DFT results

* α-cristobalite SiO2(101) with 4.9 F per nm², ligand transfer F* + AlCl2(CH3) → Cl* + AlFCl(CH3), which hands Cl to a top Si atom (originally bonded to 3 O and 1 F), 1.63 nm² cell: ωB97M-V//r2SCAN+rVV10 (remark: not checked against measurements) adsorption energy before reaction (negative if bound) -0.68 eV, reaction energy (from the separated reactants to the separated products) 0.26 eV, reaction energy (from the separated reactants to the adsorbed products, before desorption) -0.06 eV, desorption energy of the gaseous product 0.32 eV
* m-HfO2(-111), clean surface, etch step CCl4(g) → CCl3 (near the surface, with no covalent bond to it) + Cl (on 1 Hf), where the CCl3 is held as a cation (CCl4 breaking its C-Cl bond), 1.31 nm² supercell: r2SCAN+rVV10 (remark: not checked against measurements) adsorption energy before reaction (negative if bound) -0.85 eV, reaction energy (from the separated reactants to the product) 0.03 eV
* hydroxylated α-Al2O3(0001) with 15.3 bridging OH/nm², reaction O-H* + AlMe3 → O-AlMe2* + CH4 (first ligand exchange), 1.37 nm² supercell: rev-vdW-DF2//r2SCAN+rVV10 (remark: not checked against measurements) adsorption energy before reaction (negative if bound) -1.49 eV, reaction energy (from the separated reactants to the separated products) -2.36 eV, reaction energy (from the separated reactants to the adsorbed products, before desorption) -2.56 eV, desorption energy of the gaseous product 0.20 eV
* Si0.5Ge0.5(100)-2×1 capped with one F per dimer atom, etch step (*Ge)(*GeF)(*Si)SiF + HF(g) → (*Ge)(*Si)SiF2 + *GeHF (HF breaking the Si-Ge dimer bond), starting geometry around one Si atom: bonds of 1.59 Å (Si-F), 2.36 Å (Si-Si), 2.39 and 2.47 Å (Si-Ge), in a cell of 1.22 nm²: ωB97M-V//r2SCAN+rVV10 (remark: not checked against measurements; one random arrangement of the alloy) adsorption energy before reaction (negative if bound) -0.47 eV, reaction energy (from the separated reactants to the product) -1.86 eV
* clean Si(001)-2x1, reaction PH2C(CH3)3(g) → PHC(CH3)3* + H* (dissociative adsorption) at the two atoms of one dimer (bare Si and bare Si), 2.36 nm² supercell: HSE06-D3(BJ)//r2SCAN+rVV10 (remark: not checked against measurements) adsorption energy before reaction (negative if bound) -1.99 eV, reaction energy (from the separated reactants to the product) -2.60 eV
* clean Pt(111), etch step HF(g) → F (on 1 Pt) + H (on 1 Pt) (HF breaking its H-F bond), 1.07 nm² supercell: RPBE//r2SCAN+rVV10 (remark: not checked against measurements; its electronic state is in doubt) adsorption energy before reaction (negative if bound) 0.05 eV, reaction energy (from the separated reactants to the product) 0.74 eV
* clean GaAs(001) with the β2(2×4) reconstruction, reaction Ga(C2H5)3(g) → Ga(C2H5)2* + C2H5* (dissociative adsorption; Ga(C2H5)2 goes to the As atom and C2H5 to the Ga atom) at a threefold atom at the trench's edge and the dimer atom that it bears (bare Ga and bare As), 2.55 nm² supercell: RPBE//r2SCAN+rVV10 (remark: not checked against measurements) adsorption energy before reaction (negative if bound) 0.57 eV, reaction energy (from the separated reactants to the product) -0.41 eV
* Si(001) 2×1 surface, H-terminated away from the reaction site, with one As atom in the nearest top-layer site of the same kind not bonded to the reaction site, reaction Ge2H6(g) → GeH3* + GeH3* (dissociative adsorption) at the two atoms of one dimer (bare Si and bare Si), hydrogen-free arsenic atom, 2.36 nm² lateral cell: RPBE//r2SCAN+rVV10 (remark: not checked against measurements) adsorption energy before reaction (negative if bound) 0.21 eV, reaction energy (from the separated reactants to the product) -1.88 eV
* hydroxylated monoclinic ZrO2(-111), with 2.3 terminal OH, 2.3 bridging OH and 2.3 H2O per nm², etch step *Zr + *OH + HF(g) → *Zr-F + H2O(g) (HF turning OH into H2O), cell area 1.33 nm²: RPBE//r2SCAN+rVV10 (remark: not checked against measurements) adsorption energy before reaction (negative if bound) -0.49 eV, reaction energy (from the separated reactants to the separated products) -0.52 eV, reaction energy (from the separated reactants to the separated products, at the best site found) -0.58 eV, reaction energy (from the separated reactants to the adsorbed products, before desorption) -0.94 eV
* (110) ZnF2, ligand transfer F* + TiCl4 → Cl* + TiFCl3, which hands Cl to a top Zn atom (originally bonded to 5 F), 1.65 nm² supercell: r2SCAN+rVV10 (remark: not checked against measurements) adsorption energy before reaction (negative if bound) -1.55 eV, reaction energy (from the separated reactants to the separated products) -0.41 eV, reaction energy (from the separated reactants to the adsorbed products, before desorption) -1.02 eV, desorption energy of the gaseous product 0.61 eV
* bare CoSi2(111), ending in a Si-Co-Si trilayer, etch step CCl4(g) → CCl3 (near the surface, with no covalent bond to it) + Cl (on 1 Co and 1 Si) (CCl4 breaking its C-Cl bond), 1.10 nm² cell: r2SCAN+rVV10 (remark: not checked against measurements) adsorption energy before reaction (negative if bound) -0.41 eV
* otherwise H-passivated 4H-SiC(0001) surface with bilayer-high steps, reaction H(g) + Cl* → HCl(g) (abstraction by a radical) at a surface C atom at a step's edge, H on an adjacent C, 2.62 nm² surface cell: rev-vdW-DF2//r2SCAN+rVV10 (remark: not checked against measurements) adsorption energy before reaction (negative if bound) -0.09 eV, reaction energy (from the separated reactants to the separated products) -1.39 eV, reaction energy (from the separated reactants to the adsorbed products, before desorption) -1.55 eV, desorption energy of the gaseous product 0.16 eV
* otherwise H-passivated Ge(001)-2×1 surface, reaction SiH2Cl2(g) → SiH2Cl* + Cl* (dissociative adsorption) at the two atoms of one dimer (bare Ge and bare Ge), 2.56 nm² supercell: rev-vdW-DF2//r2SCAN+rVV10 (remark: not checked against measurements) adsorption energy before reaction (negative if bound) -0.40 eV, reaction energy (from the separated reactants to the product) -1.28 eV
* OH-terminated amorphous Ta2O5 (4.7 OH/nm²), reaction O-H* + AlMe3 → O-AlMe2* + CH4 (first ligand exchange), 1.27 nm² supercell: r2SCAN+rVV10 (remark: not checked against measurements; one patch of a glass that a learned potential made) adsorption energy before reaction (negative if bound) -1.75 eV, reaction energy (from the separated reactants to the separated products) -2.94 eV, reaction energy (from the separated reactants to the separated products, at the best site found) -3.28 eV, reaction energy (from the separated reactants to the adsorbed products, before desorption) -3.11 eV, desorption energy of the gaseous product 0.17 eV
* NH2/NH-terminated β-Si3N4(0001) (6.0 NH2 nm⁻², 6.0 NH nm⁻²), reaction N-H* + SiMe2(NMe2)2 → N-SiMe(NMe2)2* + CH4 (first ligand exchange), 1.50 nm² supercell: rev-vdW-DF2//r2SCAN+rVV10 (remark: not checked against measurements) adsorption energy before reaction (negative if bound) -0.53 eV, reaction energy (from the separated reactants to the separated products) -0.98 eV, reaction energy (from the separated reactants to the adsorbed products, before desorption) -1.16 eV, desorption energy of the gaseous product 0.18 eV
* In2O3 (bixbyite), (111) surface, no adsorbates, ligand transfer O* + SOCl2 → O-SOCl* + Cl*, which hands Cl to a top In atom (originally bonded to 5 O), 1.78 nm² supercell: HSE06-D3(BJ)//r2SCAN+rVV10 (remark: not checked against measurements) adsorption energy before reaction (negative if bound) -1.11 eV
* clean Si0.25Ge0.75(001)-2×1, strained to the lattice of Si (−3.0%), reaction BH3(g) → BH2* + H* (dissociative adsorption) at the two atoms of one dimer (bare Si and bare Si), 2.36 nm² cell: rev-vdW-DF2//r2SCAN+rVV10 (remark: not checked against measurements; one random arrangement of the alloy) adsorption energy before reaction (negative if bound) -1.83 eV, reaction energy (from the separated reactants to the product) -1.79 eV
* H-passivated Al0.25Ga0.75N(0001), except at the reaction site, reaction NH3(g) + CH3* → NH2* + CH4(g) (exchange with a surface group; the molecule's H atom bonds to the surface group's C atom, and the rest of the molecule stays on the surface) at a surface Ga atom, H-covered to 0.75 monolayer, next to an H-covered Ga, 1.04 nm² periodic surface cell: rev-vdW-DF2//r2SCAN+rVV10 (remark: not checked against measurements; one random arrangement of the alloy) adsorption energy before reaction (negative if bound) -1.84 eV, reaction energy (from the separated reactants to the separated products) -0.73 eV, reaction energy (from the separated reactants to the adsorbed products, before desorption) -0.54 eV
* a-InGaZnO4 at a surface coverage of 6.9 OH/nm², reaction O-H* + InCl3 → O-InCl2* + HCl (first ligand exchange), cell area 1.16 nm²: rev-vdW-DF2//r2SCAN+rVV10 (remark: not checked against measurements; one patch of a glass that a learned potential made) adsorption energy before reaction (negative if bound) -1.90 eV, reaction energy (from the separated reactants to the separated products) -0.46 eV, reaction energy (from the separated reactants to the separated products, at the best site found) -0.79 eV, reaction energy (from the separated reactants to the adsorbed products, before desorption) -0.79 eV, desorption energy of the gaseous product 0.33 eV
* β-ZrF4 (-111) facet, ligand transfer F* + HCl → Cl* + HF, which hands Cl to a top Zr atom (originally bonded to 6 F), 1.80 nm² supercell: r2SCAN+rVV10 (remark: not checked against measurements) adsorption energy before reaction (negative if bound) -0.41 eV, reaction energy (from the separated reactants to the separated products) 0.27 eV, reaction energy (from the separated reactants to the adsorbed products, before desorption) 0.02 eV, desorption energy of the gaseous product 0.26 eV
* fluorinated rutile GeO2(110), with 5.6 terminal F and 5.6 bridging F per nm², etch step *GeF2 + HF(g) → *GeF2-F + H (on 1 O) (HF splitting its H-F bond), at a site with one Ge that starts bonded to O at 1.84, O at 1.84, O at 1.86, O at 1.86, F at 1.92 and F at 1.92 Å, 1.07 nm² cell: r2SCAN+rVV10 (remark: not checked against measurements; sensitive to the slab's thickness) adsorption energy before reaction (negative if bound) -0.36 eV
* five-coordinate site of α-AlF3(01-12), ligand transfer F* + GaCl3 → Cl* + GaFCl2, which hands Cl to a top Al atom (originally bonded to 5 F), 1.92 nm² supercell: HSE06-D3(BJ)//r2SCAN+rVV10 (remark: not checked against measurements) adsorption energy before reaction (negative if bound) -1.71 eV